Computed values

PET-OMat-S (machine-learned potential) gives CeFeGe3 [Fmm2] an average volume per atom of 18.3 Å³/atom.